DFT results

ruthenium diboride in R-3m, rhombohedral | optB86b-vdW | magnetic moment: 0.00 μB/atom
nickel ditelluride in Pa-3, cubic | DFT-r2SCAN | formation energy from the elements: -0.16 eV/atom; vs experimental value: NiTe2 (P-3m1): formation enthalpy -21 kcal/mol, or -0.304 eV/atom (298 K)